DFT results

According to ωB97X-D3(BJ), the gas-phase reaction SiH3N(CH3)2 + CH3C(O)OH → SiH3OC(CH3)(O) + HN(CH3)2 has a S(TS) − S(separated reactants) at 298 K and 1 bar on the singlet spin surface of -183.5 J/(mol K) and a ZPE correction to the singlet barrier height measured from the isolated reactants of -1.6 kJ/mol.
According to HSE06 ΔSCF on r2SCAN+rVV10 geometries, an F atom (bonded to Hf of the surface) of reacted F2 (split into 2 × F (on Hf)) on hydroxylated m-HfO2(-111) with 2.3 terminal OH, 2.3 bridging OH and 2.3 H2O per nm² (coverage 0.76 per nm²) (remark: not checked against measurements; other products may be lower) has a ΔBE(F 1s) vs. F bonded to F in F2(g) of -8.40 eV.
According to r2SCAN ΔSCF, an O atom (neighbours Zn at 1.88 Å (which has 4 O), Zn at 2.00 Å (4 O), In at 2.03 Å (5 O); 2.5 Å from the defect) at interstitial H (charge -1; as H on metal; nearest metals Zn at 1.7 Å, Zn at 1.7 Å, Zn at 2.1 Å, Zn at 2.6 Å and In at 3.1 Å) in amorphous oxide of In and Zn in the atomic ratio 1:5 (remark: not checked against measurements; a learned potential made the glass; usually not the lowest form at this charge; without the cell's charged background, about 0.2 eV higher per unit of positive charge) has an O 1s core-level binding energy shift relative to the O average in the defect-free film of -0.97 eV.
According to rev-vdW-DF2, Cl/CoAl(110) (Al/Co termination, Co precoverage 17.6 nm⁻²) (0.91 nm² cell) has a Bader charge on the adsorbate (net) of -0.51 e, an adsorption-induced work function shift Δφ of -0.08 eV and a highest harmonic wavenumber of the adsorbate of 234 cm⁻¹.
According to r2SCAN+rVV10, the reaction O-WF5* + H2Se → O-WF4(SeH)* + HF (co-reactant's ligand exchange; following O-H* + WF6 → O-WF5* + HF; the grafted W is bonded to one O of the surface) on low-cristobalite SiO2(101) carrying 4.9 single (Q³) SiOH groups per 100 Å² (1.63 nm² cell) has a ΔZPE‡ relative to the adsorbed pre-reaction complex of 0.02 eV, a change in zero-point energy from the separated reactants to the transition state of 0.07 eV, a ΔZPE of adsorption prior to reaction of 0.05 eV and a ZPE contribution to ΔE_rxn (separated products relative to separated reactants) of 0.03 eV.
At the HSE06-D3(BJ)//r2SCAN+rVV10 level, the reaction Si-H* + SiH3(NMe2) → Si-SiH3* + HNMe2 (ligand exchange on a hydrogen-ended surface) on Si(100)-(2×1), with one H on each dimer atom (1.18 nm² cell) (remark: its k-points omit Γ, so the gap may be too wide) shows a calculated thin-slab band gap including surface states before the reaction of 2.12 eV, a highest occupied level of the slab relative to the vacuum level before the reaction of -5.50 eV, a position of the initial slab's lowest empty electronic state relative to E_vac of -3.38 eV, a calculated electronic gap of the thin slab model with its surface states in the TS structure of 1.98 eV, a calculated energy gap of the reacted thin slab including surface states once any gaseous product has left of 2.13 eV and an E_HOMO − E_vac of the slab after the reaction step with any gaseous product removed of -5.52 eV.
According to RPBE//rev-vdW-DF2, the reaction Mo(N(CH3)2)4* → Mo(N(CH3)2)3* + N(CH3)2* on Mo(110) precovered with 5.7 CH3 per nm² (1.75 nm² cell) (remark: the reactant is unbound in this method, so this means little) has a transition-state energy relative to the adsorbed reactant of 0.66 eV.
According to HSE06 on r2SCAN geometries, a Ga atom (bonded to 4 O; 1.61 Å from the defect) at an O vacancy (charge 0; the missing O was bonded to 3 Ga; nearest metals Ga at 1.6 Å, Ga at 2.5 Å, Zn at 2.6 Å, Ga at 2.6 Å and Ga at 3.3 Å) in a-InGaZnO (In:Ga:Zn = 1:3:2) (remark: such values missed their lab check; a learned potential made the glass) has a NQCC C_Q for Ga-71 of 45.0 MHz.
At the rev-vdW-DF2 level, F absorbed interstitially beneath the N-terminated (10-11) surface of ε-phase TaN (the most weakly bound atom of an adsorbed layer of 9.5 F atoms/nm² (8 per cell), with the others left on the surface, most stable site up to 2.15 Å deep) (remark: metastable, as a structure with another adatom moved lies lower) shows a maximum displacement d_max of any host atom in response to all F in the supercell of 0.33 Å and a lattice distortion energy of the host per cell, induced by all F atoms together of 2.38 eV.
At the DFT-r2SCAN level, an Au dopant on a Si site (Au_Si) in IrSi in Pnma shows a Bader charge on Au of -0.33 e, a local magnetic moment on Au of 0 μ_B, a relaxation volume of 6.7 Å3, a closest Au-Ir contact of 2.65 Å and a closest Au-Si contact of 2.65 Å.
According to ωB97M-V/C-PCM//B3LYP-D4, aqueous-phase scission of the gallium–antimony bond in GaCl2(H2O)-SbH2 (a molecular model for GaSb) by HCl (3 further explicit waters, etchant at 1 mol/L, its parts already together, a path on which the metal first binds the new group) (remark: this method missed its lab check; the vibrations don't confirm a saddle; includes the metal's uptake of water; the metal may hold too few waters) has a ΔG‡ for Ga-Sb bond cleavage via TS3 measured from the separated reactants at 25 °C of 24.6 kJ/mol.
According to DFT-PBEsol, interstitial B diffusion in cubic ZnS (path: the lowest for long-range travel, charge -1) (remark: not checked against measurements) has a migration energy of 0.61 eV.
At the rev-vdW-DF2 level, H2 adsorbed on Al-terminated RuAl(100) precovered with 14.9 Al per nm² (1.07 nm² cell) (remark: the layer is metastable) shows a Bader charge on the adsorbate (net) of -0.02 e, an adsorption-induced work function shift Δφ of -0.03 eV and a highest harmonic wavenumber of the adsorbate of 4260 cm⁻¹.
According to transition-state theory on RPBE//r2SCAN+rVV10, the reaction InMe3 → InMe2* + Me* (dissociative adsorption) on bare Cu2O(111) (1.24 nm² cell) (remark: r2SCAN+rVV10 missed its lab check on barriers; a lower path may exist; a more strongly bound state lies off this path; the gas binds more strongly elsewhere, from where a barrier would be higher; the reference surface relaxed to a lower form; the surface rearranged as it relaxed) has a log10 of the rate constant (s⁻¹) for reaction from the adsorbed state at 100 °C of 10.3, a log10 of the rate constant (s⁻¹) for reaction from the adsorbed state at 200 °C of 10.8, a log10 of the rate constant (s⁻¹) for reaction from the adsorbed state at 300 °C of 11.1 and a log10 of the rate constant (s⁻¹) for reaction from the adsorbed state at 400 °C of 11.3.
At the DFT-r2SCAN level, cleavage along the (0001) plane of IrAl3 in P63/mmc (Na3As-type structure, cut between atomic planes 1.24 Å apart, with Al outermost on both sides) (remark: r2SCAN probably overstates the clean faces' magnetism) shows a rigid decohesion energy at an opening of 1.05 Å of 2.014 J/m2, a rigid decohesion energy at an opening of 1.4 Å of 2.483 J/m2, a rigid decohesion energy at an opening of 1.9 Å of 2.844 J/m2, a rigid decohesion energy at an opening of 2.6 Å of 3.053 J/m2, a rigid decohesion energy at an opening of 3.6 Å of 3.181 J/m2 and a decohesion energy for complete rigid separation of 3.206 J/m2.
At the r2SCAN-D4//ωB97X-D3(BJ) level, the exchange reaction RhHF5(g) + AlH3(g) → RhH2F4(g) + AlH2F(g) (remark: not checked against measurements; a species has a lower, rearranged form; a species is a high-lying quartet, not what would really form) shows an enthalpy of reaction at 298 K of -188.3 kJ/mol.
According to DFT-r2SCAN, a Ti dopant on a Si site (Ti_Si) in NiSi2 in Fm-3m (remark: not checked against measurements) has a defect formation energy of dissolved Ti, chemical potentials fixed by bulk Ti and bulk Si of -0.66 eV.
According to DFT-HSE06, N substituting for O near the a-Al2O3/a-InGaZnO4 interface (2.7 Å into the amorphous InGaZnO4 from interface 2) (remark: one site in one model; shallow levels aren't counted; the defect moves or rebonds away from this site; includes a wider rearrangement of the stack; a more oxidized form may be more stable) has a lowest-formation-energy charge state with the Fermi level at the valence band edge of amorphous InGaZnO4 of 5 e.
According to PBEsol ΔSCF on r2SCAN+rVV10 geometries, an O atom (in C11H10Co2O5; bonded to C; one of 5 alike) of the adsorbed product of the step CCTBA → CO* + C11H10Co2O5* (CCTBA dissociates at its Co-C bond) on uncovered (111) face of aluminum (coverage 0.91 per nm²) (remark: its lab check passed, but had no case like this; the product may have lower forms) has an O 1s BE (vs. E_F, one-point calibration to experiment) of 532.95 eV.
According to r2SCAN+rVV10, a Hf atom (bonded to 4 Cl, and to N of the surface) of intact adsorbed HfCl4 on amorphous Si3N4 terminated with 4.3 F and 4.3 NH per nm² (coverage 0.86 per nm²) (remark: one small patch, and a learned potential made the glass; the surface is metastable, as it has a lower form) has a Hf-Cl bond length (min) of 2.32 Å, a largest bonded Hf–Cl distance of 2.35 Å, an adsorbate–surface Hf–N bond length of 2.38 Å and a vertical distance above the highest heavy atom of the adsorbate-free surface of 1.5 Å.
According to ωB97X-D3(BJ), the exchange reaction GaF3(g) + SiCl(CH3)3(g) → GaClF2(g) + SiF(CH3)3(g) has a S(TS) − S(separated reactants) at 298 K and 1 bar on the singlet spin surface of -165.6 J/(mol K) and a ZPE correction to the singlet barrier height measured from the isolated reactants of 4.0 kJ/mol.
According to r2SCAN+rVV10, the antipolar Pbca phase of Hf0.5Zr0.5O2 with Cr substituted on 18.8% of the cation sites and 4.69% of the O sites vacant for charge compensation (stress-free, one quasi-random Hf13Zr13Cr6O61 cell) has an effective coordination number (ECN) of O of 3.3 and an average length of bonds to O of 2.101 Å.
According to RPA@PBEsol//r2SCAN+rVV10, the reaction 1/2 H2(g) → H(surface) on initially bare GaN(10-10), after adsorbing 12.2 H per nm² (0.99 nm² cell) (remark: not checked against measurements) has a mean reaction energy between zero coverage and this coverage of -0.86 eV.
At the HSE06 on r2SCAN geometries level, the 6 Ga atoms in a-InGaZnO (In:Ga:Zn = 5:1:6) (defect-free, quenched sample 6) (remark: such values missed their lab check; a learned potential made the glass) shows an absolute gallium-71 quadrupolar coupling C_Q averaged over all gallium atoms of 17.8 MHz and a mean gallium-71 quadrupolar coupling magnitude C_Q for the 5 atoms with 4 oxygen nearest neighbours of 17.9 MHz.